Simulation summary

| Crystal | Space group | System | Functional | Ionization potential (IP) [eV] |
|---|---|---|---|---|
| BAs | - | O at the As position in a sheet, 1 in 16 | PBE | 4.13 |
| (11-20)-oriented In2GaAsSb2 surface | #156 | 4.5 Å film | LDA | 5.05 |
| (110)-oriented zinc-blende Si0.5Ge0.5 surface | - | 3.9 Å film, hydrogen-capped | PBE | 5.10 |
| (010)-oriented Li2AgCl3 surface | #71 | 7.9 Å film | revPBE | 5.59 |
| (110)-oriented CaHF surface | #216 | 11.6 Å film | r2SCAN | 5.12 |
| (110)-oriented LaSO surface | #64 | 8.0 Å film | PBEsol | 3.65 |
| Ga2AlAs3 | Imm2 | (100) surface, 10.2 Å film | PBE0@PBE | 5.81 |
| chalcopyrite AgGaS2 | I-42d | (110) surface, 6.1 Å film | vdW-DF | 6.02 |
| (11-20)-oriented rhombohedral NaNbO3 surface | #161 | 11.0 Å film | r2SCAN | 6.79 |
| (11-20)-oriented ordered PbSe0.8Te0.2 surface | #166 | 4.4 Å film | LDA | 5.06 |
| (11-20)-oriented GaBNP surface | #160 | 6.4 Å film | PBE | 5.28 |
| BeZn2S3 | P3m1 | (11-20) surface, 7.3 Å film | PBEsol | 6.21 |